DFT results

CoGaF6 (#148) | BEEF-vdW (remark: doubtful: it includes the strain energy of another functional's geometry) | E_form: -2.20 eV atom⁻¹
Pt3Co3FeMn (#99) | SCAN (remark: doubtful: it includes the strain energy of another functional's geometry) | E_form: -0.27 eV atom⁻¹
V6CrRu (Cmmm) | DFT-HSE06 (remark: doubtful: it includes the strain energy of another functional's geometry) | E_form: -0.13 eV atom⁻¹
AlIn4NSb4 (#160) | DFT-PBEsol | E_form: 0.20 eV atom⁻¹
Al2STe2 (#44) | r2SCAN+D3(BJ) (remark: doubtful: it includes the strain energy of another functional's geometry) | E_form: -0.75 eV atom⁻¹
Cu3Mo (#59) | DFT-PBEsol | E_form: 0.34 eV atom⁻¹
In2CuAuNi2 (#187) | DFT-PBEsol | E_form: 0.05 eV atom⁻¹
Ag3PrSb2 (#164) | SevenNet-0 (machine-learned potential) | E_form: -0.38 eV atom⁻¹
AuBaP (#119) | DFT-r2SCAN | E_form: -0.97 eV atom⁻¹
Ti3SiC (#221) | DFT-HSE06 (remark: doubtful: it includes the strain energy of another functional's geometry) | E_form: -0.64 eV atom⁻¹
Bi2Tl (#191) | MACE-MPA-0 (machine-learned potential) | E_form: -0.04 eV atom⁻¹
Sn7Si (#115) | SevenNet-0 (machine-learned potential) | E_form: 0.07 eV atom⁻¹